Computed values

* RbMnPuO<sub>6</sub> in P312, trigonal: DFT (r2SCAN) magnetization M 0.44 Bohr magnetons per atom
* C<sub>4</sub>H<sub>2</sub>Cl<sub>2</sub>N<sub>2</sub> in P2<sub>1</sub>/c, monoclinic: r2SCAN+rVV10 modulus of rigidity (G) 5.1 GPa, elastic modulus 13.5 GPa, negative ratio of transverse to axial strain 0.32, mass density 1.83 g cm⁻³, incompressibility K 11.7 GPa, universal anisotropic index 5.4
* Tl2Zr3OF12 in R-3m: r2SCAN shifted to the HSE06 gap threshold energy for direct absorption of 1 per micrometer 5.86 eV, calculated absorption onset relative to the band gap 0.17 eV, threshold energy for direct absorption of 10 per micrometer 6.39 eV, coefficient of direct absorption for 589 nm light 0.00 per μm, maximum theoretical PV efficiency for a 0.5-micrometer-thick absorber (direct absorption only) 0.0 %
* YScAuZn in F-43m: DFT (r2SCAN) elastic tensor component C<sub>11</sub> 124 GPa, elastic tensor component C<sub>12</sub> 70.5 GPa, elastic tensor component C<sub>44</sub> 37.4 GPa
* LaAu<sub>2</sub>Al<sub>4</sub>Si in P4/nmm, tetragonal: DFT (r2SCAN) (remark: metallic, and in good metals electrons carry most of the heat) B/G ratio 1.81, longitudinal sound velocity 5.12 km/s, S-wave velocity V<sub>S</sub> 2.89 km/s, average elastic wave velocity v<sub>m</sub> 3.21 km/s, Debye temperature T<sub>D</sub> 357 K, glass limit of κ<sub>lat</sub> 0.85 W/(m·K)
* Au<sub>6</sub>InSn in I4/mmm, tetragonal: DFT (r2SCAN) 5d-projected local density of states at the Fermi level per eV per gold atom 0.085, 5s-projected local density of states at the Fermi level per eV per indium atom 0.15, 5p-projected local density of states at the Fermi level per eV per indium atom 0.34, 5s-projected local density of states at the Fermi level per eV per tin atom 0.11, 5p-projected local density of states at the Fermi level per eV per tin atom 0.39
* ScPaI6 in C2/m: r2SCAN+rVV10 Sc–I nearest-neighbor distance 2.92 Å, Pa–I nearest-neighbor distance 3.06 Å
* trigonal CaO6SeV in P-31c, no. 163: DFT (r2SCAN) electric field gradient V<sub>zz</sub> at Ca -1.14 ×10²¹ V/m², Ca-site field-gradient asymmetry parameter 0.17, absolute value of the nuclear quadrupole coupling constant of calcium 1.13 MHz, highest zero-field quadrupole resonance frequency of the Ca nuclei 0.240 MHz, electric field gradient V<sub>zz</sub> at V -7.45 ×10²¹ V/m², V-site field-gradient asymmetry parameter 0.39
* SrUCl6 in R-3: r2SCAN+U electric field gradient V<sub>zz</sub> at Sr -0.36 ×10²¹ V/m², Sr-site field-gradient asymmetry parameter 0.00, absolute value of the nuclear quadrupole coupling constant of strontium 2.67 MHz, highest zero-field quadrupole resonance frequency of the Sr nuclei 0.445 MHz, electric field gradient V<sub>zz</sub> at Cl 5.32 ×10²¹ V/m², Cl-site field-gradient asymmetry parameter 0.28
* Ca<sub>2</sub>Ag<sub>5</sub>Ga<sub>5</sub> in Pmmm, orthorhombic: DFT (r2SCAN) average Bader charge of Ca 1.42 e, average Bader charge of Ag -0.46 e, average Bader charge of Ga -0.11 e
* monoclinic PSiTe2Y4 in P2/m, no. 10: r2SCAN+rVV10 total DOS at the Fermi energy calculated with SOC 0.28 per eV per atom
* Zr3Ni2PdZn3 in P-62m: DFT (r2SCAN) ε′(633 nm) 6.3, ε<sub>2</sub> at 633 nm 29
* Ru2I3Cl3 in Pm: r2SCAN+rVV10 Ru–Cl nearest-neighbor distance 2.33 Å, Ru–I nearest-neighbor distance 2.65 Å
* TiTa8W2 in C2/m: DFT (r2SCAN) (remark: metallic, and in good metals electrons carry most of the heat) B/G ratio 2.82, longitudinal sound velocity 4.35 km/s, S-wave velocity V<sub>S</sub> 2.14 km/s, average elastic wave velocity v<sub>m</sub> 2.40 km/s, Debye temperature T<sub>D</sub> 275 K, glass limit of κ<sub>lat</sub> 0.71 W/(m·K)
* TiSnSe4 in P2/m: r2SCAN+rVV10 average Bader volume of Ti 9.8 Å3, average Bader volume of Sn 16.5 Å3, average Bader volume of Se 30.4 Å3
* CsK<sub>2</sub>CuO<sub>2</sub> in I4/mmm, tetragonal: hybrid DFT (HSE06) calculated lowest direct bandgap 3.05 eV, calculated electronic band gap E<sub>g</sub> with SOC included 2.89 eV